DFT results

- sixth transition state in the aqueous cleavage of the Si-O bond of Si(NH2)3-OSiH3 (a cluster model of silicon oxynitride) by water (helped by H3PO4), 3 further explicit waters, etchant at 1 mol/L, associative path; at this point: Si-O breaks and H transfer: ωB97M-V/SMD//B3LYP-D4 Si-O Wiberg bond order (bond to the leaving group) 0.15, intrinsic atomic orbital charge on the central Si 1.79 e, intrinsic atomic orbital charge on the leaving O -0.91 e